Computed values

Calculations on Y3Cu2 (Cmmm) with DFT-r2SCAN yield a resistivity–mean free path product along the worst axis of 23.9 ×10⁻¹⁶ Ω m². Calculations on YSc₄Rh₅ intermetallic (P4/mmm, #123) with DFT-r2SCAN yield a resistivity–mean free path product along the worst axis of 19.0 ×10⁻¹⁶ Ω m². With DFT-r2SCAN, we obtain for Mg₂Pd₃Ag₃ intermetallic (Pmmm, #47) a resistivity–mean free path product along the worst axis of 18.1 ×10⁻¹⁶ Ω m². With r2SCAN+rVV10, we obtain for La6SbP2Se3 (C2/m) a resistivity–mean free path product along the worst axis of 33.3 ×10⁻¹⁶ Ω m². With DFT-r2SCAN, we obtain for SrLaMg₂Ru intermetallic (P4/mmm, #123) a resistivity–mean free path product along the worst axis of 22.9 ×10⁻¹⁶ Ω m². Calculations on the strontium palladium antimonide Sr₂Pd₅Sb₂ (P4/mmm, #123) with DFT-r2SCAN yield a resistivity–mean free path product along the worst axis of 17.0 ×10⁻¹⁶ Ω m². Calculations on Mg₂Pd₈Ga intermetallic (C2/m, #12) with DFT-r2SCAN yield a resistivity–mean free path product along the worst axis of 27.2 ×10⁻¹⁶ Ω m². Calculations on Hf2Rh3Pt3 (Pmmm) with DFT-r2SCAN yield a resistivity–mean free path product along the worst axis of 13.2 ×10⁻¹⁶ Ω m².